Computed values

amorphous InGaZnO4 of low density (4.75 g/cm³), O atom (neighbours Ga at 1.85 Å (which has 4 O), Ga at 1.89 Å (3 O), In at 2.21 Å (5 O), In at 2.58 Å (5 O); 3.02 Å from the defect) at interstitial H (charge -1; as H on metal; nearest metals Ga at 1.5 Å, Ga at 3.2 Å and In at 4.0 Å) by r2SCAN ΔSCF (remark: not checked against measurements; a learned potential made the glass; usually not the lowest form at this charge; without the cell's charged background, about 0.2 eV higher per unit of positive charge) => XPS chemical shift ΔE_b of the O 1s level relative to its mean in the defect-free film 0.19 eV